{"compound": "Hf3Pd2Si3", "space_group": "Cmcm", "method": "PBE", "energy of formation [eV per atom]": -0.88}